| crystal | space group | system | method | computed VBM–CBM gap [eV] | lab value |
|---|---|---|---|---|---|
| YHf2Zr | Pmm2 | - | DFT-PBE | 0.00 | - |
| trigonal lithium barium gallium fluoride (LiBaGaF6) | P-31c, No. 163 | uniaxially strained by -0.5% along [0001] | HSE06@PBE | 8.35 | - |
| B4 magnesium monoxide | - | cell parameters taken from ZnO | AM05 | 3.71 | unstrained MgO (rocksalt, Fm-3m): band gap 7.77 eV (300 K) |
| orthorhombic SrPbSbI | Pmm2, No. 25 | cell parameters taken from SrPbAsI | DFT (LDA) | 0.28 | - |
| orthorhombic Ge2TeSe | Pmc21, No. 26 | uniaxially strained by -1.2% along [100] | vdW-DF-C09 | 0.35 | - |
| Al3PAs2 | I-4m2 | - | WC | 1.43 | - |
| tetragonal Zr2GeSiS2 | P-4m2, No. 115 | biaxially strained by -0.8% in the (001) plane | BLYP | 0.00 | - |
| HfSi3CGe3 | Pmm2 | -3% biaxial strain in the (100) plane, other dimensions held | DFT-PBEsol | 0.00 | - |
| ZnSn5O6 | P4mm | - | HSE06@PBE | 0.99 | - |
| trigonal GeSi3 | P3m1, No. 156 | - | HSE06@PBE | 0.97 | - |
| Bi2As2SeS3Te2 | - | 2D sheet, cell parameters taken from Bi2Sb2SeS3Te2 | DFT-PBE | 0.77 | - |
| hexagonal lithium zinc niobium oxide (Li2ZnNbO4) | P-6m2, No. 187 | - | DFT-r2SCAN | 0.00 | - |
| W2S3Se | P3m1 | at 4.5 GPa | PBEsol0 | 1.67 | - |
| chalcopyrite zinc tin diarsenide | - | at 1.5 gigapascals | r2SCANh | 0.72 | ZnSnAs2 (chalcopyrite, I-42d) at ambient pressure: band gap 0.73 eV (300 K) |
| rhombohedral hafnium oxide (Hf8O13) | R-3, No. 148 | - | DFT-r2SCAN | 0.94 | - |
| tetragonal strontium cobalt phosphide (SrCo2P2) | I4/mmm, No. 139 | uniaxially strained by -0.8% along [001] | DFT-PBEsol | 0.00 | - |